Simulation summary

Q: What does DFT-HSE06 give for an O vacancy with added 2 F near the interface of amorphous HfO2 on amorphous In3GaZn2O8 (2.9 Å into the amorphous In3GaZn2O8 from interface 1) (remark: one site in one model; includes a wider rearrangement of the stack; a lower structure may be missing; its depth differs with its charge; not checked against measurements)?
A: The dissociation energy into 2 separate interstitial F atoms 5.4 Å into amorphous In3GaZn2O8 (positive if bound), Fermi level at the valence band maximum of amorphous In3GaZn2O8 is 3.18 eV and the interstitial-F binding energy (positive if bound) relative to 2 separate F_i 5.4 Å into amorphous In3GaZn2O8, Fermi energy at the a-In3GaZn2O8 gap center is 3.18 eV.